Simulation summary

formula & symmetry & system & functional & result \\
\hline
FeCoPt2 & I4/mmm & - & DFT (r2SCAN) & near-Fermi-level density of states (DOS, window half-width ≈ 0.4 eV) 0.483 states/eV per atom; spin polarization near EF -39.81 %; largest local spin magnetic moment μ_spin 3.373 μB \\
Th3P4-type La3Se4 & - & P replacing Se (P_Se), doped with 6.25% phosphorus & DFT (r2SCAN) & near-Fermi-level density of states (DOS, window half-width ≈ 0.4 eV) 0.650 states/eV per atom \\
Ti2NAs & P63/mmc & neutral Ti vacancy, 32-atom cell & DFT (r2SCAN) & near-Fermi-level density of states (DOS, window half-width ≈ 0.4 eV) 0.437 states/eV per atom \\
InAlS2 & C2/m & Cl substituting for S (2-fold site), 1 in 16 & DFT-LDA & near-Fermi-level density of states (DOS, window half-width ≈ 0.4 eV) 0.058 states/eV per atom \\